DFT results

When NbTeI in No. 160 is calculated with r2SCAN+rVV10 with independent particles and G0W0's gap (remark: on G0W0's gap), the theoretical maximum solar cell efficiency for a film 500 nm thick is 18.1 %.